* cubic BiF₃: HSE06 hybrid DFT calculated band gap 5.98 eV
* MoTl₂O₄ (No. 12): HSE06 hybrid DFT calculated band gap 4.16 eV
* Ca5P8 (C2/m): evGW0 calculated band gap 2.30 eV
* half-Heusler RhZrSb: HSE06 hybrid DFT calculated band gap 1.54 eV
* K₃As (No. 194): HSE06 hybrid DFT calculated band gap 0.71 eV
* YLuCl₃ (No. 12): HSE06 hybrid DFT calculated band gap 1.31 eV
* Mo₂WSe₄S₂ (No. 187): HSE06 hybrid DFT calculated band gap 1.14 eV
* NbKO₃ (No. 148): DD-RSH-CAM with spin-orbit coupling calculated band gap 7.37 eV